{"compound": "gaseous RuH(PF3)2", "system": "name: hydridobis(trifluorophosphine)ruthenium", "method": "B2GP-PLYP-D3(BJ)//ωB97X-D3(BJ)", "remark": "not checked against measurements", "vertical ionisation energy (VIE) [eV]": 7.83, "AIE [eV]": 7.14, "vertical electron affinity [eV]": 1.74, "adiabatic electron affinity (AEA) [eV]": 2.45, "vertical detachment energy (VDE) of the anion [eV]": 3.21}
{"compound": "gaseous GaMe3(PMe3)", "system": "name: trimethyl(trimethylphosphine)gallium", "method": "PBE0-D3(BJ)//ωB97X-D3(BJ)", "remark": "not checked against measurements", "vertical ionisation energy (VIE) [eV]": 8.31, "AIE [eV]": 7.33}
{"compound": "gaseous PtO3", "system": "name: platinum trioxide", "method": "ωB97M-V//ωB97X-D3(BJ)", "remark": "not checked against measurements; the double hybrid and the other functionals disagree; spin-contaminated", "vertical ionisation energy (VIE) [eV]": 11.01}
{"compound": "gaseous Pt(OAc)", "system": "name: (acetato)platinum", "method": "B2GP-PLYP-D3(BJ)//ωB97X-D3(BJ)", "remark": "not checked against measurements", "vertical ionisation energy (VIE) [eV]": 8.62, "AIE [eV]": 8.02, "vertical electron affinity [eV]": 1.53, "adiabatic electron affinity (AEA) for forming the rearranged anion [eV]": 2.29, "VDE (rearranged anion) [eV]": 2.83}
{"compound": "gaseous TaCl4(dmae)", "system": "name: tetrachloro(2-dimethylaminoethoxo)tantalum", "method": "ωB97M-V//ωB97X-D3(BJ)", "remark": "not checked against measurements", "vertical ionisation energy (VIE) [eV]": 10.32, "AIE [eV]": 9.36, "vertical electron affinity [eV]": 1.71, "adiabatic electron affinity (AEA) [eV]": 2.06, "vertical detachment energy (VDE) of the anion [eV]": 2.34}
{"compound": "gaseous WOS", "system": "name: oxosulfidotungsten", "method": "CCSD(T)//ωB97X-D3(BJ)", "remark": "not checked against measurements; a ground state's spin is unsure", "vertical ionisation energy (VIE) [eV]": 8.24, "AIE [eV]": 8.22, "vertical electron affinity [eV]": 2.12, "adiabatic electron affinity (AEA) [eV]": 2.25}
{"compound": "gaseous OsOF3", "system": "name: trifluorooxoosmium", "method": "B2GP-PLYP-D3(BJ)//ωB97X-D3(BJ)", "remark": "not checked against measurements; spin-contaminated", "vertical ionisation energy (VIE) [eV]": 11.65, "vertical detachment energy (VDE) of the anion [eV]": 3.89}
{"compound": "gaseous AlMe(NH2)", "system": "name: amido(methyl)aluminium", "method": "B2GP-PLYP-D3(BJ)//ωB97X-D3(BJ)", "remark": "not checked against measurements", "vertical ionisation energy (VIE) [eV]": 7.27, "AIE [eV]": 6.36, "vertical electron affinity [eV]": 0.56, "adiabatic electron affinity (AEA) [eV]": 0.85, "vertical detachment energy (VDE) of the anion [eV]": 1.08}
{"compound": "gaseous GaH3(PMe3)", "system": "name: trihydrido(trimethylphosphine)gallium", "method": "CCSD(T)//ωB97X-D3(BJ)", "remark": "not checked against measurements", "vertical ionisation energy (VIE) [eV]": 9.58, "adiabatic IP (cation fragments into a weakly bound complex) [eV]": 7.62}
{"compound": "gaseous FeH2(CO)2", "system": "name: dicarbonyldihydridoiron", "method": "CCSD(T)//ωB97X-D3(BJ)", "remark": "not checked against measurements", "vertical ionisation energy (VIE) [eV]": 9.02, "AIE (cation rearranges) [eV]": 6.87, "adiabatic electron affinity (AEA) [eV]": 1.80, "vertical detachment energy (VDE) of the anion [eV]": 2.39}
{"compound": "gaseous Cr(OH)", "system": "name: hydroxochromium", "method": "PBE0-D3(BJ)//ωB97X-D3(BJ)", "remark": "not checked against measurements", "vertical ionisation energy (VIE) [eV]": 7.76, "AIE [eV]": 7.66, "vertical electron affinity [eV]": 0.54, "adiabatic electron affinity (AEA) [eV]": 0.57, "vertical detachment energy (VDE) of the anion [eV]": 0.60}
{"compound": "gaseous BCl2(OEt)", "system": "name: dichloro(ethoxy)borane", "method": "r2SCAN-D4//ωB97X-D3(BJ)", "remark": "not checked against measurements", "vertical ionisation energy (VIE) [eV]": 10.62, "AIE [eV]": 10.17}